Simulation summary

Formula	Space group	Case	Functional	Result
Ti4WC5	R-3m	(0001)-plane biaxial strain: -1.5%	PET-OMat-S (machine-learned potential)	elastic strain energy 7.976 meV per atom; mean in-plane stress σ∥ (positive = tensile) -8.507 GPa
SnSi7C8	P3m1	+1.5% axial strain in the [11-20] direction	GFN1-xTB (tight binding)	elastic strain energy 2.748 meV per atom; uniaxial stress σ (positive in tension) 5.080 GPa